formula  symmetry  case  functional  remark  result
Ni3Pt13  Amm2  neutral missing Ni atom, Ni-rich limit  r2SCAN  -  formation energy 1.06 eV
TlY2Cl7  P21/c  -  HSE06  -  computed least direct gap 5.70 eV; computed band gap with spin-orbit coupling 5.41 eV
Ge3SiO  P3  (11-20) facet  r2SCAN  may be polar  surface energy 1.21 J/m²
NiCoCrNbO6  R3  -  r²SCAN+rVV10  -  formation energy -2.10 eV per atom
Fe2MnSn  P4/mmm  double counting: fixed, kelvin: 600  r²SCAN+DMFT at 600 K with a fixed double counting  -  magnetic ions' share of the states at the poorer edge of the gap by DMFT, taken as 0 if there is no gap or a wide band sets it 0.00 %
NaNbN2  P2/c  -  r2SCAN  -  magnetic moment 0.00 μB per atom
CuMg2AlTe4  Pc  -  HSE06  -  computed least direct gap 2.59 eV
VNi14Si  P4/mmm  -  r2SCAN  -  volume 10.6 Å³ per atom
VSbO5  C2/c  -  r²SCAN+U  -  density 4.16 g/cm³; energy above competing phases -34 meV/atom
orthorhombic indium monosulfide  -  -  r²SCAN+rVV10  -  bulk modulus 34 GPa
AlNbO3  P-62m  -  r2SCAN  -  volume 10.5 Å³ per atom
β-WB  Cmcm  (130) surface  r2SCAN  -  work function 4.81 eV